Within r²SCAN+rVV10, Mg6GaGe2 (Immm) (wavelength: 1240, thickness: 10) is found to have a redness a* of -1, a yellowness b* of -15, a chroma C* of 15, a share of sunlight that a flat surface absorbs of 56 %, a transmittance of daylight through a film 10 nm thick of 34 % and a width of the hyperbolic range of photon energy of 0.00 eV.

Within DFT-r2SCAN, Y3Ge2 (P4/mbm) is found to have a redness a* of 0.00, a yellowness b* of 3, a least plasma energy over polarisations of 1.79 eV, a transmittance of daylight through a film 10 nm thick of 28 %, a reflectance at 633 nm of 44 % and a contrast of the reflectance between polarisations at 633 nm of 3 points.

Within DFT-r2SCAN, CaRuO3 (Pnma) (wavelength: 633, thickness: 10) is found to have a redness a* of -4, a yellowness b* of -10, a chroma C* of 11, a share of sunlight that a flat surface absorbs of 67 %, a transmittance of daylight through a film 10 nm thick of 70 % and a width of the hyperbolic range of photon energy of 0.00 eV.

Within DFT-PBEsol, Sc5S6 (C2/m) (wavelength: 633, thickness: 10) is found to have a redness a* of -10, a yellowness b* of -15, a chroma C* of 18, a share of sunlight that a flat surface absorbs of 53 %, a transmittance of daylight through a film 10 nm thick of 79 % and a width of the hyperbolic range of photon energy of 0.00 eV.

Within DFT-PBEsol, inverse perovskite Er3InN (wavelength: 555, thickness: 200) is found to have a redness a* of 2, a yellowness b* of 2, a chroma C* of 3, a share of sunlight that a flat surface absorbs of 50 %, a transmittance of daylight through a film 200 nm thick of 0.00 % and a width of the hyperbolic range of photon energy of 0.00 eV.

Ba6Ti7Ta9O42 (P3) (wavelength: 633, thickness: 10) was studied in DFT-r2SCAN, where its redness a* equals 0.00, its yellowness b* equals -3, its chroma C* equals 3, its share of sunlight that a flat surface absorbs equals 86 %, its transmittance of daylight through a film 10 nm thick equals 93 % and its width of the hyperbolic range of photon energy equals 0.00 eV.

La4GeSbTe2 (P2/m) (wavelength: 633, thickness: 10) was studied in DFT-PBEsol, where its redness a* equals -2, its yellowness b* equals 1, its chroma C* equals 2, its share of sunlight that a flat surface absorbs equals 63 %, its transmittance of daylight through a film 10 nm thick equals 39 % and its width of the hyperbolic range of photon energy equals 0.00 eV.

Within DFT-PBEsol, ZnAl5O8 (F-43m) (wavelength: 633, thickness: 10) is found to have a redness a* of 3, a yellowness b* of -18, a chroma C* of 18, a share of sunlight that a flat surface absorbs of 65 %, a transmittance of daylight through a film 10 nm thick of 96 % and a width of the hyperbolic range of photon energy of 0.00 eV.

Within DFT-r2SCAN, K2SnBi (Pbcm) (wavelength: 633, thickness: 10) is found to have a redness a* of -2, a yellowness b* of -2, a chroma C* of 3, a share of sunlight that a flat surface absorbs of 60 %, a transmittance of daylight through a film 10 nm thick of 33 % and a width of the hyperbolic range of photon energy of 0.89 eV.

YCo2Ge2 (I4/mmm) (wavelength: 633, thickness: 10) was studied in DFT-PBEsol, where its redness a* equals 1, its yellowness b* equals -4, its chroma C* equals 4, its share of sunlight that a flat surface absorbs equals 46 %, its transmittance of daylight through a film 10 nm thick equals 36 % and its width of the hyperbolic range of photon energy equals 0.00 eV.

Within DFT-r2SCAN, TiAl3C3 (P6_3/mmc) (wavelength: 633, thickness: 10) is found to have a redness a* of 4, a yellowness b* of 4, a chroma C* of 6, a share of sunlight that a flat surface absorbs of 63 %, a transmittance of daylight through a film 10 nm thick of 57 % and a width of the hyperbolic range of photon energy of 0.90 eV.